Q: What does HSE06 on r²SCAN+rVV10 geometries give for polar orthorhombic (Pca21) ZrO2 with Y on 6.25% of the cation sites and Ta on 6.25% of the cation sites ((001) film at -2% biaxial strain, one quasi-random Zr28Y2Ta2O64 cell, uniform polarization reversal through the tetragonal structure) (remark: not checked against measurements)?
A: The switching barrier is 38.6 meV per formula unit.

Task: estimate the HISS result for one F atom replacing one O atom in amorphous In-Ga oxide (In:Ga atomic ratio 1:5) (at an O site originally bonded to Ga at 1.80 Å, Ga at 1.85 Å, Ga at 1.95 Å) (remark: a learned potential made the glass; not checked against measurements; one site in one model).
Answer: reaction energy of filling the O vacancy (negative if favourable) (from ½F2, charge 0 when empty and +1 when filled, Fermi level at the conduction band minimum) -3.59 eV and reaction energy of filling the O vacancy (negative if favourable) (from ½F2, charge +2 when empty and +1 when filled, Fermi level at the conduction band minimum) -6.41 eV

Q: What does transition-state theory on ωB97M(2)//PBE0-D3(BJ) give for the gas-phase reaction W(O)HF3 → WOF2 + HF (remark: not checked against measurements)?
A: The log10 of the high-pressure rate constant in s⁻¹ (200 °C) is -10.4, the log10 of the high-pressure rate constant in s⁻¹ (300 °C) is -6.2 and the log10 of the high-pressure rate constant in s⁻¹ (400 °C) is -3.2.

Q: What does rev-vdW-DF2 give for CHCCHCHCCH adsorbed on Ru(10-11) (remark: this method missed its lab check on binding energies)?
A: The harmonic free energy of adsorption at 10 Pa (200 °C) is -5.31 eV, the harmonic free energy of adsorption at 10 Pa (300 °C) is -4.98 eV and the harmonic free energy of adsorption at 10 Pa (400 °C) is -4.66 eV.

Q: What does r²SCAN+rVV10 give for the band of the skeletal bend at C bonded to two C and N (mixed with the skeletal bend at CH bonded to two C; skeletal bend at Hf bonded to N and six O; the 3rd highest in wavenumber of 4 such; one mode per cell) at the reacting site after the step OH* + aniline → NHPh* + H2O on hydroxylated m-HfO2(-111) with 2.3 terminal and 2.3 bridging OH groups per nm² (1.3 nm² cell) (remark: the product may have lower forms)?
A: The share of the named motion in the band is 41 %.

Q: What does HSE06-D3(BJ)//r²SCAN+rVV10 give for the reaction [C6H4N3]* + MoO2Cl2 → Cl* + [C6H4N3]MoO2Cl at a full inhibitor layer of benzotriazole (bound by benzotriazole + OH* → C6H4N3* + H2O; 2.1 per nm²), less one molecule per cell, on a-SiO2 (4.1 OH/nm²) (1.45 nm² cell) (remark: not checked against measurements; an unconfirmed saddle; one patch of a glass that a learned potential made; the reference layer relaxed to a lower form; the slab has a lower form)?
A: The transition-state energy (relative to the separated reactants) is 0.68 eV and the activation barrier (from the adsorbed state) is 1.51 eV.

Task: estimate the PBEsol (partly with r²SCAN force constants) + T-matrix and Boltzmann transport result for P on Zn's site in wurtzite ZnO in P63mc (charge +3, no free-carrier scattering, 1e20 defects/cm³, averaged over directions) (remark: the same calculation in r2SCAN missed its lab check on dopants that give free carriers).
Answer: lattice thermal conductivity at 300 K (with only the defect's mass change) 43.4 W/(m K)

Q: What does rev-vdW-DF2 give for Al(C2H5)3(ads) → Al(C2H5)2(ads) + C2H5(ads) on mixed-terminated (Al/Rh) RhAl(110) (remark: this method puts whole depositions too far uphill)?
A: The reaction energy (each species adsorbed separately) is -0.13 eV.

Q: What does B2GP-PLYP-D3(BJ)//ωB97X-D3(BJ) give for the CHF2 + Cl⁻ channel of DEA to gaseous CHF2Cl (remark: not checked against measurements)?
A: The thermochemical threshold energy at 0 K is 0.02 eV.

Task: estimate the DFT (r2SCAN) result for the Σ9 (552)/(-1-12)[1-10] asymmetric tilt grain boundary in CsCl-type NiAl (remark: may depend on the cell's size).
Answer: radius of the largest interstitial hole, to the nearest nucleus 2.01 Å

Task: estimate the HSE06 ΔSCF result for an O atom (bonded to 2 Zn at 1.95 to 2.10 Å, 1 In at 2.12 Å and 1 Hf at 2.29 Å; 0.9 Å into the amorphous InGaZn4O7 from the interface) in a stack of amorphous HfO2 on amorphous InGaZn4O7 (remark: atoms' shifts narrowly missed their lab check; one small model of the interface).
Answer: core-level O 1s binding-energy shift (relative to the mean line inside the amorphous InGaZn4O7) 0.09 eV

Task: estimate the DFT (r2SCAN) result for an O atom (bonded to 2 In and 1 Zn at 1.85 to 2.09 Å) in amorphous InGaZnO4 (a-InGaZnO4) (defect-free, quenched sample 7) (remark: such values missed their lab check; a learned potential made the glass).
Answer: quadrupole coupling C_Q of ¹⁷O 3.60 MHz and field-gradient asymmetry η 0.59

Task: estimate the r²SCAN on r²SCAN+rVV10 geometries result for a surface Al atom (bonded to 9 Al, and to B of the adsorbate; 0.2 Å above the adsorbate-free surface's top heavy atom) beside intact adsorbed BCl3 on bare Al(111) (coverage 0.91 per nm²).
Answer: Bader charge of Al (ground state) 0.71 e and Bader charge of Al (with the core hole, counting its charge) -0.83 e

Task: estimate the a collision-limit estimate on ωB97M(2)//PBE0-D3(BJ) result for the gas-phase reaction LiI → Li + I (remark: not checked against measurements).
Answer: log10 of an upper bound on the high-pressure rate constant in s⁻¹ (200 °C) -22.5, log10 of an upper bound on the high-pressure rate constant in s⁻¹ (300 °C) -16.0 and log10 of an upper bound on the high-pressure rate constant in s⁻¹ (400 °C) -11.4

Q: What does r²SCAN ΔSCF on r²SCAN+rVV10 geometries give for a C atom (in C4MoO4; bonded to O and Mo, and to 3 Rh of the surface) of reacted Mo(CO)6 (split into C4MoO4 (on Rh) and 2 × CO (on Rh)) on pristine rhodium (111) substrate (coverage 1.01 per nm²) (remark: its lab check passed, but had no case like this; other products may be lower)?
A: The core-level C 1s binding energy (from the Fermi level, calibrated to one measured line) is 285.28 eV.

Task: estimate the r²SCAN+SOC result for scandium tin boride (Sc3SnB) in Pm-3m (r2SCAN structure).
Answer: product ρλ of resistivity and mean free path (constant mean free path) 59.5 ×10⁻¹⁶ Ω m²